Simulation summary

CaPt₄Ga₂ (P4₂/mnm, no. 136) by PBEsol -> B0 167 GPa
Bi₄GeS₇ (C2/m, no. 12) by HSE06 -> theoretical smallest valence-to-conduction band separation at the same k-point 1.43 eV
BaAuGa(110) surface (P2₁3, no. 198) by r2SCAN -> workfunction 2.3 eV
HoAgTe₂ (P4̄2₁m, no. 113) by r2SCAN+rVV10 (remark: 4f moments left out) -> net magnetic moment μ 0.0 μ_B/atom
perovskite CaSnO₃ by G₀W₀@r2SCAN -> theoretical G₀W₀ quasiparticle band gap 4.78 eV [observed: optical gap = 4.44 eV (perovskite)]
BiGa₂S₄ (P4/nnc, no. 126) by HSE06 -> theoretical smallest valence-to-conduction band separation at the same k-point 3.44 eV
Zr₅BN₄ (R3̄m, no. 166) by r2SCAN -> density ρ 6.91 g/cc, E_compound − E_competing phases 73 meV/atom, cohesive energy 7.05 eV per atom, DOS at the Fermi level 0.29 per eV per atom
PrInO3 (Pnma) by HSE06 (remark: 4f levels left out) -> theoretical band gap Eg 4.3 eV
GeSeS (P2₁/c, no. 14), point defect Cl_S by the study of a defect in HSE06 (with r2SCAN+rVV10's lattice and size correction) -> HSE06 donor ionization energy 0.93 eV, HSE06 acceptor ionisation energy of the defect, measured from the top of the valence band 2.01 eV, HSE06-calculated depth ΔE of the deepest defect level from the closer of Ec and Ev 0.93 eV
HfTiC2 (R-3m), interstitial B by r2SCAN -> B–host binding energy for a single guest atom -1.30 eV, effective volume of one added boron atom 6.9 Å3, change in total cell magnetisation on addition of one boron atom 0.00 μB
Y₄SiS₃ (I4/mmm, no. 139) by r2SCAN+rVV10 -> B0 91 GPa
BiScS₃ (R3c, no. 161) by r2SCAN+rVV10 -> density ρ 4.91 g/cc, E_compound − E_competing phases 41 meV/atom, cohesive energy 4.49 eV per atom
In8Ga7Al16RuO48 (C2) by r2SCAN (remark: the magnetic order is undecided) -> net magnetic moment μ 0.0 μ_B/atom
Ca₄CeN₄ (C2/m, no. 12) by r2SCAN -> V/N 18 Å3/atom
Ag₂SnSe₃(110) surface (Cc, no. 9) by r2SCAN+rVV10 (remark: may be polar) -> surface energy per unit area 0.5 J/m²
CuIn₃Sb₂Te₂ (P4̄m2, no. 115) by r2SCAN+rVV10 -> B0 49 GPa
Cu₃In₂GaSe₆ (C2, no. 5) by the study of doping limits (r2SCAN, against HSE06's band edges) -> CBM energy minus n-type Fermi-level pinning energy -0.01 eV, E_pin(p-type) − E_VBM -0.18 eV
BaCu₃O₄ (Cmmm, no. 65) by HSE06, on the structure from r2SCAN+U -> ion-clamped dielectric constant 4.27
In4Se3S2 (C2/m), (20-3) surface by r2SCAN+rVV10 -> workfunction 4.8 eV
TiCoRuAl (F4̄3m, no. 216) by r2SCAN -> net magnetic moment μ 0.0 μ_B/atom
ZrNb₇Ga₂₄(100) surface (P4/mmm, no. 123) by r2SCAN -> surface energy per unit area 1.6 J/m²
BiCd₂AlO₆ (P2₁/c, no. 14), point defect Hᵢ by a hydrogen-like model (on r2SCAN+rVV10's band mass) (remark: a hydrogen-like estimate) -> HSE06 donor level of Hi below the conduction band minimum 0.01 eV, HSE06-calculated depth ΔE of the deepest defect level from the closer of Ec and Ev 0.01 eV
GdAlF₆ (Fm3̄m, no. 225) by HSE06 -> theoretical smallest valence-to-conduction band separation at the same k-point 9.37 eV, theoretical band gap with SOC 9.09 eV
Ba2La2MgTi3O12 (R-3m) by r2SCAN -> electronic dielectric permittivity εel (r2SCAN meta-GGA) 5.32